Calculated properties

Formula; Space group; Case; expt.; Method; Result
HgZn₄SeTe₄; Cm, #8; +0.75% biaxial strain in the (001) plane; -; GGA-PBEsol; lowest zone-center optical phonon frequency (negative if imaginary) 26.85 cm⁻¹
InGa4Sb5; Imm2; -; Ga0.8In0.2Sb (alloy, F-43m): thermal conductivity 0.068 W/(cm K) (polycrystal, 300 K); r²SCAN; "lowest zone-center optical phonon frequency (negative if imaginary) 42.61 cm⁻¹; orientation-averaged phonon thermal conductivity at 300 K 16.02 W m-1 K-1; average κL at 300 K (isotopically pure) 16.21 W m-1 K-1"
Bi2S2Se; R-3m; -0.8% uniaxial strain along [1-100]; -; PET-OMat-S+D3(BJ) (machine-learned potential); lowest zone-center optical phonon frequency (negative if imaginary) 41.72 cm⁻¹
CaY4; I4/m; -; -; GGA-PBEsol; "lowest zone-center optical phonon frequency (negative if imaginary) 89.69 cm⁻¹; 300 K lattice-scattering resistivity in the basal plane 72.46 micro-ohm cm; c-axis resistivity due to electron-phonon scattering at 300 K 44.40 micro-ohm cm; electron-phonon interaction constant lambda 0.515; electron mean free path (EMFP) at 300 K 2.389 nm"